Computed values

Task: estimate the HSE06 on r2SCAN geometries result for an O atom (bonded to 1 In, 1 Ga and 1 Zn at 1.84 to 2.05 Å) in amorphous form of InGaZnO4 (sample 3, generated by quenching, no defect introduced) (remark: such values missed their lab check; a learned potential made the glass).
Answer: C_Q(¹⁷O) 5.43 MHz